The (Nb_Hf + V_O) complex in monoclinic hafnia in P2_1/c (charge +2, spin 1/2, on the O site with 3 Hf at a mean 2.08 Å, about C1 symmetry, nucleus: Hf with 7 O at 2.04 to 2.27 Å, 3.42 Å from the atom with the most spin) was studied in r2SCAN on HSE06 geometries, where its ∫(ρ↑ − ρ↓) dV over the atom's Voronoi cell equals 0.004 electrons.
Within r2SCAN on HSE06 geometries, Zn on Si's site in 3C-SiC in F-43m (3C polytype, charge 0, spin 1, about C3v symmetry, nucleus: C with 3 Si at 1.85 to 1.87 Å and 1 Zn at 2.09 Å, with the most spin, mean of 3 alike) is found to have a ∫(ρ↑ − ρ↓) dV over the atom's Voronoi cell of 0.364 electrons.